MgYIr4 (space group F-43m) | PET-OMat-S (machine-learned potential) | longitudinal speed of sound in a polycrystal: 4.553 km/s | transverse speed of sound in a polycrystal: 2.239 km/s | elastic Debye temperature: 288.6 K
HfTiGeSi3 (space group C2, no. 5) | PBEsol | longitudinal speed of sound in a polycrystal: 6.339 km/s | transverse speed of sound in a polycrystal: 3.854 km/s | elastic Debye temperature: 511.6 K
calcium disilicide (space group P4332, no. 212) | PBEsol | longitudinal speed of sound in a polycrystal: 6.158 km/s | transverse speed of sound in a polycrystal: 2.905 km/s | elastic Debye temperature: 352.6 K
LaYSc2Sb2 (space group Imma, no. 74) | HSE06 | longitudinal speed of sound in a polycrystal: 4.738 km/s | transverse speed of sound in a polycrystal: 2.751 km/s | elastic Debye temperature: 302.9 K